Computed values

[r2SCAN meta-GGA] MnCo2Zn (space group R-3m) (remark: not the ground state; doubtful): formation energy = -0.02 eV/atom
[TM] In2 S4 Sc1 (space group Imma) (remark: doubtful: it includes the strain energy of another functional's geometry): formation energy = -1.05 eV/atom
[DFT (PBEsol)] Lu3 N5 O2 Ta2 (space group I4/mmm): formation energy = -1.80 eV/atom
[DFT (PBEsol)] Cs1 Li1 Te2 Zn1 (space group I-4m2): formation energy = -0.87 eV/atom
[RPA@r2SCAN] RbCoO2 (space group P63/mmc) (remark: doubtful: it includes the strain energy of another functional's geometry): formation energy = -1.24 eV/atom
[r2SCAN meta-GGA] PdCu2Sn4 (space group C2/m): formation energy = -0.10 eV/atom
[DFT (PBEsol)] Ge1 In1 Te2 (space group Imma): formation energy = -0.17 eV/atom
[HSE06 hybrid DFT] Cu1 F6 Pt1 (space group P-1): formation energy = -1.61 eV/atom
[PET-OMat-S (machine-learned potential)] Ag4CuIn3 (space group P2/m): formation energy = 0.02 eV/atom
[rev-vdW-DF2] Hf6 P3 S2 Se4 (space group C2/m): formation energy = -1.41 eV/atom
[rev-vdW-DF2] Y6SiC2I6 (space group C2/m): formation energy = -1.28 eV/atom
[DFT (PBEsol)] Hf1 Li8 Mn3 (space group P3m1) (remark: not the ground state): formation energy = 0.50 eV/atom